DFT results

At the DFT-r2SCAN level, Cr2Ta5C5 (I4/mmm) shows a formation energy of -0.55 eV per atom.